DFT results

NaScAg2Cl6 [R3] | r2SCAN+D3(BJ)-ATM | mean electronic relative permittivity 3.424 | long-wavelength refractive index (mean over directions) 1.850 | birefringence (extraordinary less ordinary index) -0.040
Li2ScAlO4 [I-42m] | DFT-HSE06 | calculated band gap 6.60 eV
LaNi2PC [Cmcm] | MACE-MPA-0 (machine-learned potential) (remark: without LO-TO splitting) | highest zone-center phonon 627 cm⁻¹
MgHgZn2Se4 [P-4m2], (001) biaxial strain, ε∥ = -4.5%, ε⊥ = 0 | PET-OMat-S (machine-learned potential) | energy relative to the unstrained cell 38.73 meV/atom | mean in-plane stress, positive in tension -5.825 GPa
HfRh2Zn [Pmmm] | DFT-r2SCAN | volume 15.2 Å³ per atom
CdAu2F8 [C2/m], lattice fixed to that of MgAu2F8 | r2SCAN+rVV10 (remark: without LO-TO splitting) | highest zone-center phonon 637 cm⁻¹
Al4As3Sb [Pmm2] | DFT-PBEsol | volume 24.4 Å³ per atom
Ba4PTe2I [I4/mmm] | PET-OMAD-S (machine-learned potential) | shear modulus (Hill average) 14.92 GPa | Young's modulus (Hill average) 37.89 GPa | elastic constant C11 71.75 GPa | elastic constant C12 6.69 GPa | elastic constant C13 9.09 GPa | elastic constant C33 55.17 GPa